Computed values

We ran MACE-MPA-0 (machine-learned potential) on CaCdZn2Te4 [R3m] and found that its cell volume per atom is 35.0 A^3/atom.

When BeCdGeS₄ [I-4] is calculated with r2SCAN+D3(BJ) (remark: doubtful), the mh* (harmonic average over directions) is 0.556 m_0.

We ran hybrid DFT (HSE06) on bct Si [I4/mmm] (at 4 GPa) and found that its calculated bandgap energy is 0.64 eV. In the lab, Si (phase not stated) at ambient pressure shows a band gap of 1.17 eV (indirect, X valley).

When D0a NbNi₃ (-1% uniaxial strain along [010]) is calculated with DFT (PBEsol) (remark: without LO-TO splitting), the maximum zone-center phonon frequency (no LO-TO splitting) is 275 cm⁻¹.

We ran hybrid DFT (HSE06) on ordered W₀.₅Mo₀.₅O₃ [R3m] (-1% uniaxial strain along [0001]) and found that its cell length a is 5.401 angstrom, its lattice parameter c is 13.22 angstrom, its density ρ is 5.605 g cm⁻³, its average nearest-neighbor distance ⟨dNN⟩ is 1.757 angstrom, its minimum first-shell coordination distance d_min of Mo is 1.749 angstrom and its longest Mo bond length in the first coordination shell is 1.749 angstrom.

When RhPt₂Sn₂ [P-3m1] is calculated with DFT (PBEsol), the wavenumber of the lowest-lying optical phonon at the Brillouin zone centre (negative if imaginary) is 44.69 cm⁻¹.

When CaHgF₄ [P4/mmm] is calculated with DFT-LDA, the cell volume per atom is 13.1 A^3/atom.

We ran DFT-LDA on Zn2OS [Pmmn] and found that its formation energy from the elements is -1.06 eV/atom.